Calculated properties

r2SCAN meta-GGA predicts that Ta₂VSi₆ (C222) has an interband ε2 at 0.5 eV of 36, an interband ε2 at 0.75 eV of 15, an interband ε2 at 1 eV of 14, an interband ε2 at 1.25 eV of 15, an interband ε2 at 1.5 eV of 18 and an interband ε2 at 2 eV of 19.